## B1 magnesia, under biaxial strain of -2.4% in the (001) plane, other dimensions fixed
PBE results
lowest q = 0 optical phonon frequency ν_opt (minus sign if imaginary): 361.0 cm⁻¹
mean clamped-ion dielectric constant: 3.103
static refractive index n(0) averaged over directions: 1.762
linear birefringence (e-ray index minus o-ray index): 0.017
lab value: unstrained MgO (Fm-3m): electronic permittivity = 2.95 (square of refractive index); unstrained MgO (periclase, Fm-3m): refractive index = 1.73 (single crystal, visible)